DFT results

yttrium titanium antimonide YTiSb in I4/mmm | r²SCAN with spin–orbit coupling | Ti orbital moment for magnetization along [110] -0.030 μB | Ti orbital moment for magnetization along [1 −1 0] -0.022 μB
monoclinic Y2GeO5(20-1) with a tetragonal NbAs(001) overlayer | r²SCAN+rVV10 (remark: this method failed a lab check: work of separation) | work of separation 0.56 J/m2
cubic YIr2(111) on a trigonal Ge2As2Te5(0001) substrate | r²SCAN+rVV10 with HSE06 band edges (remark: this method failed a lab check: a barrier's change between two metals on one substrate) | p-type Schottky barrier height 0.38 eV
Sr-Pd-Au compound SrPd4Au2 in I4/mmm | r2SCAN | size of the Au NMR quadrupolar coupling CQ 99.8 MHz | position of the highest-frequency peak in the gold NQR spectrum 49.9 MHz
Ruddlesden–Popper NaNdTiO4 in P4/nmm, Ti-site Co, growth conditions giving the lowest defect formation energy | r²SCAN with HSE06 band edges (remark: further charges may be stable; The perfect crystal gains by a distortion that a defect or a carrier set off in another calculation, so it is probably unstable at 0 K, and these numbers are for the undistorted form) | E_f(q = +1, EF = E_VBM) -0.31 eV
Sr-terminated SrMoO3(001) with a Cu(111) overlayer | r²SCAN+rVV10 | interfacial spacing d 2.98 Å
Ca-Sc-Au compound CaScAu2 in P4/mmm, 197Au Mössbauer spectrum | r2SCAN | gold quadrupole splitting Δ -2.04 mm/s | principal component of the electric field gradient at the gold site -17.2 ×10²¹ V/m² | EFG asymmetry (Au) 0.87
ordered Cr3Ga0.5Al0.5 in Pm-3 | r²SCAN with spin–orbit coupling | magneto-crystalline anisotropy energy density K_MCA 0.35 MJ/m³ | E_MCA 0.042 meV per magnetic atom